When a Zn atom (bonded to 4 O; 2.58 Å from the defect) at interstitial H (charge -1; as a hydroxyl; nearest metals Ga at 2.5 Å, Zn at 2.6 Å, Zn at 2.7 Å, In at 2.7 Å and Zn at 2.8 Å) in InGaZnO₄ (amorphous, quench rate = 270 K/ps) is calculated with r2SCAN (remark: not checked against measurements; a learned potential made the glass; it may ionize in a larger cell; metals trap two of the electrons, and in HSE06 such forms are almost never as stable as charge +1; includes a lasting rearrangement of the glass; without the cell's charged background, about 0.2 eV higher per unit of positive charge; with the core hole its sign may differ), the ΔEB(Zn 1s, initial state) with respect to the pristine-film Zn average is -0.14 eV and the Zn 1s binding energy shift in the initial-state approximation, relative to the same atom without the defect is -0.35 eV.